DFT results

crystal; space group; case; theory; remark; result
intermetallic PdCd6; Cmcm, No. 63; (201)-oriented surface; r2SCAN; perhaps lowered by a distortion; γ_surf 0.77 J/m²
MnVO4 (manganese vanadium oxide); Imma, No. 74; -; r2SCAN; -; "largest local moment 3.14 μ_B; saturation magnetic polarisation Js 0.00 T; min(E_non-FM) − EFM -62 meV per magnetic atom"
LiLaC2N4; P21/m, No. 11; -; AMSET (on r2SCAN's bands); -; "electron mobility (μe) in the PD 2.4 cm²/Vs; μh (photodiode) 9.7 cm²/Vs"
Pb3(BO3)2; C2/m; -; r2SCAN with independent particles and HSE06's gap, at long wavelengths; -; "IPA birefringence Δn(0) in the static limit 0.118; zero-frequency IPA refractive index n(0) 2.01"